First-principles data

formula  symmetry  case  theory  result
LiLaGeP$_{2}$  Pmmm, #47  -  PET-OMat-S (machine-learned potential)  min. optical phonon freq. at Γ (imag. as negative) 91.28 cm⁻¹
Cu$_{2}$In$_{2}$HfSnO$_{8}$  Imm2, #44  -  MS2  density of states within about 0.4 eV of the Fermi energy 0.208 states/eV per atom; electron spin polarization in an energy window around E$_{F}$ -70.99 %; largest on-site spin moment 0.209 Bohr magnetons
β-silicon carbide  -  +2.4% axial strain in the [001] direction  PBEsol  E$_{strained}$ − E$_{unstrained}$ 5.992 meV/atom; uniaxial stress σ (positive in tension) 7.926 GPa
K$_{3}$Cu$_{3}$As$_{2}$  R$\bar{3}$m, #166  under biaxial strain of +3% in the (0001) plane, other dimensions fixed  HSEsol  calculated band gap 2.1 eV